According to r2SCAN+rVV10//rev-vdW-DF2, AlCl3* dissociation into AlCl2* and Cl* on Al-terminated RuAl(100) with 13.0 preadsorbed F atoms per nm² (slab cell with a surface area of 1.07 nm²) (remark: the same calculation in rev-vdW-DF2 missed its lab check on clean surfaces' barriers; the barrier may be too high, as the path starts above the reactants' lowest state; the saddle has no imaginary mode on a rigid slab; the surface itself rearranges; the layer rearranges into a higher form than its reference, and a lower one may exist; it binds differently on the clean surface; the clean surface's value is doubtful) has an energy of the transition state less that on the clean surface, both relative to the gas of 0.43 eV.
At the r2SCAN+rVV10 level, the reaction Te-O + NH3 → Te-NH2 + H-O of one molecule with one Te-O bond in a-TeO2 (for one representative 1.99 Å Te–O bond, attacked Te coordinated by 4 O, leaving O by 2 Te, Te–O–Te angle 123°) (remark: not checked against measurements; a learned potential made the glass; other bonds change too) shows an energy of the molecule beside the bond before it reacts (relative to the free gas and the empty glass) of 0.05 eV.
At the rev-vdW-DF2 on r2SCAN+rVV10 geometries level, one Ne atom in a-Zr2Al2O7 (min.-energy site, 1 cell, d(center–nearest atom) = 2.55 Å in pristine glass, min. contact d(Ne···O) = 2.61 Å) (remark: not checked against measurements; a learned potential made the glass) shows a solution energy (from the free gas, negative if bound) of 0.42 eV.
According to HSE06 ΔSCF, a Si atom (bonded to 1 O at 1.61 Å and 3 Si at 2.32 to 2.33 Å; bonded to the added O; 5.6 Å into the Si from the Si/SiO2 interface at the channel's upper face) at interstitial O (charge 0; 6.5 Å into the Si from the Si/SiO2 interface at the channel's upper face) in a stack of HfO2/SiO2/Si(001) (remark: atoms' shifts narrowly missed their lab check; one small model of the interface; the frozen core made Si's shifts 12% too large in test molecules) has a core-level Si 2p binding-energy shift (relative to the same atom without the defect) of 0.54 eV.